Simulation summary

## unmodified copper (111), ordered monolayer of the amine C18H39N (R-NH2 → RNH2*, R = octadecyl), surface density 3.64 molecules per nm², 1 in each cell
rev-vdW-DF2 results
remark: this kind of calculation missed its lab check; such changes were mostly too negative
change in work function on coating: -2.40 eV